Calculated properties

We ran r2SCAN+rVV10 on Li₃CuCl₄ (space group Pm3̄m, no. 221) and found that its formation energy from the elements is -1.7 eV per atom.